Computed values

formula; symmetry; functional; shortest Hf–Au bond length [Å]; shortest Sc–Au bond length [Å]
ScHfAu₂; P4/mmm; r²SCAN; 2.93; 2.93